DFT results

Formula & Case & Method & Remark & log₁₀(r(oxidised Co)/r(SiO$_2$)), T = 150 °C \\
\hline
wurtzite CoO(0001) with 5.7 bridging OH per nm² (a model of cobalt's native oxide) versus amorphous SiO2 with 4.1 OH per nm² & initial uptake of tricarbonyl(trimethylenemethane)ruthenium after the inhibitor acetic acid (100 Pa; a layer with a one-molecule gap in each cell wherever it stays), precursor at 10 Pa & transition-state theory on optB88-vdW//r2SCAN+rVV10 (no better than guessing on published processes) & r2SCAN+rVV10 missed its lab check on sticking probabilities; first steps on ideal surfaces, not a film's selectivity; one patch of a glass that a learned potential made; the reference surface relaxed to a lower form; the slab has a lower form; this approach missed its lab check on selectivity; this method nearly closes the oxide's gap; uptake on oxidised Co may be too high & -1.3 \\